Calculated properties

| Formula | System | Theory | Remark | ¹⁷O quadrupole coupling constant (C_Q) [MHz] |
|---|---|---|---|---|
| a-InGaZnO4 | O atom (bonded to 2 In and 2 Zn; 3.33 Å from the defect) at an O vacancy (charge 0; the missing O was bonded to 1 In, 1 Ga and 1 Zn; nearest metals In at 1.6 Å, Ga at 1.7 Å, Zn at 2.2 Å, Zn at 3.0 Å and Ga at 3.6 Å) | LAK on r2SCAN geometries | such values missed their lab check; a learned potential made the glass | 1.82 |